Within LAK on r2SCAN geometries, Si3Ge (P-4m2) with Cd on 2.08% of the Si sites (7.5×10²⁰ cm⁻³) (ordered alloy, periodic array of neutral dopants, site beside 2 Si and 2 Ge, at the undoped r2SCAN lattice, site symmetry mm2, no spin-orbit coupling) (remark: not checked against measurements; another form is close in energy, and other methods may prefer it; its carriers are neither clearly free nor bound; the valence band edge is ill-defined) is found to have a shift on doping of the fourth-lowest level into which the valence band edge splits (minority spin) of 0.634 eV and a spectral weight of the fourth-lowest level into which the valence band edge splits (minority spin) of 24 %. BAs (space group F-43m) doped with O to 1.1×10²¹ cm⁻³ (3.12% substitution of As) (host at its undoped r2SCAN lattice constants, regularly spaced neutral dopants with local mm2 symmetry, without spin-orbit effects) was studied in HSE06 on r2SCAN geometries (remark: not checked against measurements; another form is close in energy, and other methods may prefer it), where its shift on doping of the fourth-lowest level into which the valence band edge splits (majority spin) equals 0.241 eV, its spectral weight of the fourth-lowest level into which the valence band edge splits (majority spin) equals 18 %, its shift on doping of the fifth-lowest level into which the valence band edge splits (majority spin) equals 1.222 eV and its spectral weight of the fifth-lowest level into which the valence band edge splits (majority spin) equals 8.0 %.